We ran r²SCAN on a •N≡Ga3 dangling bond with an added F, near the interface of SiO₂ on polar-face Al₀.₂₅Ga₀.₇₅N (d = 1.1 Å into Al₀.₂₅Ga₀.₇₅N, interface 2: N-polar Al₀.₂₅Ga₀.₇₅N(000-1)/SiO₂) (remark: one site in one model; shallow levels aren't counted; a lower structure may be missing; the passivant doesn't stay bonded at the defect; the defect moves or rebonds away from this site; a nearby site is lower; a lower state of another sort isn't counted) and found that its stable defect charge at EF − EV = 0, with EV that of Al₀.₂₅Ga₀.₇₅N is 0.00 e and its equilibrium charge state with EF at the conduction band edge of Al₀.₂₅Ga₀.₇₅N is -2 e.
When SiH₂Cl₂/Si-terminated TaSi₂(10-12) with an Cl precoverage of 9.2 nm⁻² (slab cell with a surface area of 1.53 nm²) is calculated with r2SCAN+rVV10//rev-vdW-DF2 (remark: the same calculation in rev-vdW-DF2 missed its lab check on clean surfaces; the surface itself rearranges; the layer rearranges into a lower form than its reference; it may split as it lands; may include a further rebuilding of the surface; the layer is metastable), the Ead (negative = bound) is -0.32 eV.